Crystal & System & Method & Result \\
\hline
TS2 structure on the Ti–O cleavage pathway of Ti(OH)$_3$-OTi(OH)$_3$ (a molecular model of TiO$_2$) reacting with H$_3$PO$_4$ in water & 4 further explicit waters, etchant at 1 mol/L, a path on which the metal first binds the new group; at this point: Ti-O breaks & B3LYP-D4/C-PCM & Ti-O distance (bond to the leaving group) 2.477 Å; magnitude of the imaginary frequency 190 cm-1 \\
homogeneous gas-phase protolytic reaction between Ti(OH)I$_3$ and H$_2$O producing Ti(OH)$_2$I$_2$ and HI & - & ωB97X-D3(BJ) & Ti-O distance (new bond in the first product) 1.76 Å; Ti-O Mayer bond order (new bond in the first product) 1.17; Hirshfeld charge on the Ti in the first product 0.46 e; H-I distance (new bond in the second product) 1.61 Å; H-I Mayer bond order (new bond in the second product) 0.99 \\
TS3 (aq.) of HF/H$_3$O⁺ etching of the Ti-O bond in cluster Ti(OH)F$_2$-OTi(OH)$_3$ modelling TiO$_2$ & 3 further explicit waters, etchant at 1 mol/L, its parts already together, a path on which the metal first binds the new group; at this point: Ti-O breaks & B3LYP-D4/C-PCM & Ti-O distance (bond to the leaving group) 2.940 Å; magnitude of the imaginary frequency 90 cm-1 \\
first transition state for Ti–O bond cleavage in TiF$_3$-OTi(OH)$_3$ (TiO$_2$ cluster model) by HF in water & 3 further explicit waters, etchant at 1 mol/L, a path on which the metal first binds the new group; at this point: Ti-F forms and H transfer & B3LYP-D4/C-PCM & Ti-O distance (bond to the leaving group) 1.780 Å; magnitude of the imaginary frequency 88 cm-1; Ti-F distance (forming bond) 2.945 Å; angle between the forming bond and the bond to the leaving group 72 degrees \\
the first intermediate in the aqueous cleavage of the Ti-O bond of Ti(OH)3-OSi(OH)3 (a cluster model of a silicate of Ti) by H2O2 (keeping its O-O bond) & 3 further explicit waters, etchant at 1 mol/L, a path on which the metal first binds the new group; at this point: with the bond whole and a new group other than water on the metal & B3LYP-D4/C-PCM & Ti-O distance (bond to the leaving group) 1.811 Å \\